First-principles data

RbPtIr2O6 (Cmmm) / DFT (r2SCAN) / largest local moment: 0.18 μB / magnetic polarization J: 0.00 T / magnitude of the spin polarization at the Fermi level: 0.00 % / lowest energy among non-FM spin configurations, referenced to FM: -9 meV per magnetic atom
A15 GaNb<sub>3</sub> (Pm-3n) / DFT (r2SCAN) / G: 42 GPa / Young's modulus: 116 GPa
ZrNb12N (I4/mmm), spin-orbit: if heavy / isotropic Eliashberg theory in r2SCAN / r2SCAN superconducting transition temperature from isotropic Eliashberg theory including any spin-orbit correction: 13.5 K
tetragonal caesium hexatantalate (Cs<sub>8</sub>Ta<sub>6</sub>O<sub>19</sub>) (I4/m), temperature: 600 / Boltzmann equation in r2SCAN / BTE-calculated mean phonon thermal conductivity κ<sub>ph</sub> at 600 K using the r²SCAN functional: 0.41 W/(m K) / 600 K lattice thermal conductivity (LTC) in the lowest-κ direction from r2SCAN Boltzmann transport calculations: 0.39 W/(m K) / κ<sub>L</sub>,max/κ<sub>L</sub>,min at 600 K (r2SCAN, BTE): 1.09 / mean fractional phonon linewidth at T = 600 K from r²SCAN Boltzmann transport calculations: 7.70 % / r2SCAN BTE coherent share of κ<sub>lat</sub> at 600 K: 62.00 %
CaMn2O3 (P-3m1) / r2SCAN+U, Reuss's bound at 300 K / r2SCAN+U Reuss bulk modulus B<sub>R</sub> at 300 K: 136.5 GPa
orthorhombic Se<sub>4</sub>Y<sub>3</sub> (Cmmm) / r2SCAN+rVV10, from the Fermi surface / average unscreened plasma frequency: 3.64 eV
Zn2Si5O12 (P21) / DFT (r2SCAN) / electronic part of the relative permittivity (ε<sub>el</sub>): 2.45 / frequency of the lowest Γ-point optical mode: 57 cm⁻¹ / highest zone-centre vibrational frequency including the LO shift: 1225 cm⁻¹
orthorhombic zinc silicon nitride (Pna2<sub>1</sub>) / hybrid DFT (HSE06) / E<sub>f</sub>: -0.88 eV atom⁻¹